Simulation summary

compound & case & theory & remark & result \\
\hline
atomic N adsorbed on α-cristobalite SiO2(101) with 4.9 F per nm² & coverage 0.61 per nm² & r2SCAN+rVV10 & at best metastable, as a reacted form is lower in r2SCAN+rVV10; a bond of the surface opens & deformation energy of the surface 4.26 eV; interaction energy of the deformed adsorbate and surface -4.46 eV; nonlocal dispersion term of the adsorption energy -0.10 eV; zero-point energy change on adsorption 0.11 eV; highest harmonic wavenumber of the adsorbate 1075 cm-1 \\
amorphous InGaZnO4 & O atom (bonded to 2 In and 2 Zn; 3.42 Å from the defect) at interstitial H (charge -1; as a hydroxyl; nearest metals Ga at 2.3 Å, Ga at 2.4 Å, Zn at 2.4 Å, In at 2.6 Å and Zn at 2.7 Å) & LAK on r2SCAN geometries & such values missed their lab check; a learned potential made the glass; it may ionize in a larger cell; metals trap two of the electrons, and in HSE06 such forms are almost never as stable as charge +1; includes a lasting rearrangement of the glass & quadrupole coupling C_Q of ¹⁷O 3.08 MHz \\
gas-phase dissociative electron attachment e⁻ + nBuSH → CH3CH2CH2CHSH + H⁻ & parent molecule: 1-butanethiol & PBE0-D3(BJ)//ωB97X-D3(BJ) & not checked against measurements & thermochemical threshold energy at 0 K 3.21 eV \\
gas-phase reaction HfCl2(NMe2)2 → HfCl(NMe2)2 + Cl & - & a collision-limit estimate on ωB97M-V//PBE0-D3(BJ) & not checked against measurements & log10 of an upper bound on the high-pressure rate constant in s⁻¹ (200 °C) -42.0; log10 of an upper bound on the high-pressure rate constant in s⁻¹ (300 °C) -31.8; log10 of an upper bound on the high-pressure rate constant in s⁻¹ (400 °C) -24.6 \\
a free-standing (001) film of 6 cation layers cut from polar orthorhombic (Pca21) HfO2 & polar axis c, 1×2 cell, with 2 × (OH⁻ added on the positive face and H⁺ added on the negative face), doped with 1 Zr for Hf per 52 Å² cell, dopants in the outermost cation layer at the polarization's positive face & r2SCAN on r2SCAN+rVV10 geometries & not checked against measurements & solution energy (taking up monoclinic ZrO2 and giving off monoclinic HfO2) -0.112 eV per Zr \\
electron-induced dipolar dissociation of gaseous SnCl4(NH3) into Cl⁻ and SnCl3(NH3)⁺ & - & B2GP-PLYP-D3(BJ)//ωB97X-D3(BJ) & not checked against measurements & thermochemical threshold energy at 0 K 6.85 eV \\
the gas-phase dissociative ionization e⁻ + cyclopentanone → C5H7O (SMILES O=C1[CH]CCC1) + H⁺ + 2 e⁻ & - & PBE0-D3(BJ)//ωB97X-D3(BJ) & - & thermochemical threshold energy at 0 K 17.33 eV \\
In-Ga-Zn oxide (amorphous, 10:1:1 metal atomic ratio) & O atom (bonded to 4 In; 3.21 Å from the defect) at an O vacancy holding two H (charge +2; as one H on metal and a hydroxyl; the missing O was bonded to 4 In; nearest metals In at 2.1 Å, In at 2.2 Å, In at 2.3 Å, In at 2.3 Å and In at 3.4 Å) & r2SCAN & such values missed their lab check; a learned potential made the glass & quadrupole coupling C_Q of ¹⁷O 1.84 MHz; field-gradient asymmetry η 0.65 \\
bare (110) face of tungsten & reaction HfCp(NMe2)3 → C11H22HfN3* + H* (by C-H scission; HfCp(NMe2)3 = (cyclopentadienyl)tris(dimethylamido)hafnium) at a full inhibitor layer of 1,2,4-triazole (bound by triazole → C2H3N3*; 2.7 per nm²), 1.48 nm² cell & optB88-vdW//r2SCAN+rVV10 & not checked against measurements; a product has no bond to the surface, and might desorb & reaction energy (from the separated reactants to the adsorbed products) -0.60 eV \\
bare TiN(100) surface versus an amorphous SiO2 surface with 4.1 OH per nm² & initial uptake of tricarbonyl(trimethylenemethane)ruthenium after the inhibitor ethanol (100 Pa; a full layer wherever it stays), precursor at 10 Pa & transition-state theory on optB88-vdW//r2SCAN+rVV10 (no better than guessing on published processes) & r2SCAN+rVV10 missed its lab check on sticking probabilities; first steps on ideal surfaces, not a film's selectivity; one patch of a glass that a learned potential made; the reference surface relaxed to a lower form; the slab has a lower form; this approach missed its lab check on selectivity; uptake on TiN(100) may be too low & log10 of the uptake rate on TiN(100) over that on SiO2 (150 °C) -23.9 \\
acetic acid adsorbed on clean Mo(110) & coverage 0.89 per nm², intact & r2SCAN+rVV10 & - & deformation energy of the surface 0.21 eV; deformation energy of the adsorbate 3.71 eV; interaction energy of the deformed adsorbate and surface -5.86 eV; nonlocal dispersion term of the adsorption energy -0.40 eV \\
gaseous RuI2(CO)⁺ & doublet, cation of: carbonyldiiodoruthenium & ωB97X-D3(BJ) & a ground state's spin is unsure & Hirshfeld charge on the Ru atom 0.52 e; Hirshfeld charge on each I atom 0.18 e; Hirshfeld charge on the carbonyl ligand 0.11 e; Hirshfeld spin population on the Ru atom 0.70; Hirshfeld spin population on each I atom 0.16; Hirshfeld spin population on the carbonyl ligand -0.02 \\